DFT results

initially bare W(110), then modified (added H: 10.6 per nm²), recoil ejection of W from the surface, kick along the outward normal to the W atom, which has 10 W-W and 3 W-H bonds to the surface and lies 1.06 Å below the highest atom, 0.85 nm² cell at 0 K, one trajectory after a recoil of 11.64 eV
functional: r2SCAN molecular dynamics
W kinetic energy perpendicular to the surface at 161.51 fs: 1.37 eV
W kinetic energy perpendicular to the surface at 208.18 fs: 0.95 eV
W kinetic energy perpendicular to the surface at 261.05 fs: 0.76 eV